Calculated properties

formula, space group, system, functional, remark, net spin magnetic moment per cell [μ_B], largest local magnetic moment (spin contribution) [μ_B]
Be2SSe, P-4m2, "As substituting for S, 25% As", PBEsol+D4, doubtful, 0.000, 0.000
Ca5MnSe6, C2/m, "neutral Mn interstitial, 36-atom cell", DSH, -, 18, 4.793
Ga2InP2Sb, Cm, "neutral v_Ga (next to 2 P and 2 Sb), 36-atom simulation cell", vdW-DF-cx, doubtful, 0.140, 0.052
GaIn2Se2Te, -, "neutral v_In (site 1 of 4) in a sheet, 36-atom simulation cell", PBEsol, -, 1, 0.140
ordered InP0.25As0.5Sb0.25, I-4, "neutral As_i, 32-atom simulation cell", LDA, doubtful, 0.178, 0.081
F6HfMn, R-3, "Ta_Hf, 1 in every 4 substituted", MS-B86bl, -, 21, 4.648
quartz-type GeO2, -, "Na_Ge, 1 in every 9 substituted", r²SCAN, -, 1, 0.745
zinc-blende TeZn, -, "Ta_Zn, 1 in every 16 substituted", PBEsol, doubtful: the cell isn't fully relaxed, 2.25, 1.186
AgZnPO4, I-4, "Sn substituting for P, 1 in 5", PBEsol, -, 1, 0.123
Br2I2Zr, P-1, "Ta_Zr, 1 in every 6 substituted", r2SCAN+rVV10, -, 1, 0.633
Cd2MnHgTe4, Pmm2, "Fe substituting for Mn, 1 in 4", PBEsol, -, 1, 4.200
Fe2NNiPt, P4/mmm, "Pd_Ni, 1 in every 6 substituted", HSEsol, -, 40.03, 3.257